At the r2SCAN molecular dynamics level, the recoil ejection of SiCl from the surface of Si(100)-(2×1):Cl with one Cl per dimer Si atom (kick 50° from the outward normal at a random open azimuth to the group SiCl as a whole, which has 3 Si-Si bonds to the surface and whose Si lies 1.94 Å below the highest atom, 1.18 nm² cell at 0 K, one trajectory after a recoil of 8.587 eV, the departing fragment being the kicked atoms with any ligands that hung on them, less any that have broken away) (remark: may be off, as the trajectory didn't conserve energy well) shows a normal-component kinetic energy of the leaving fragment at 589.18 fs of 0.06 eV.
At the r2SCAN molecular dynamics level, the recoil ejection of HfF from the surface of reconstructed clean m-HfO2(001) surface, subsequently with O exchanged for 2 F (8.5 per nm²) (kick along the outward normal to the group HfF as a whole, which has 1 Hf-O and 5 Hf-F bonds to the surface and whose Hf lies 1.57 Å below the highest atom, 1.06 nm² cell at 0 K, one trajectory after a recoil of 6.349 eV, the departing fragment being the kicked atoms with any ligands that hung on them, less any that have broken away) (remark: may be off, as the trajectory didn't conserve energy well) shows a normal-component kinetic energy of the leaving fragment at 310.56 fs of 0.37 eV and a normal-component kinetic energy of the leaving fragment at 391.56 fs of 0.36 eV.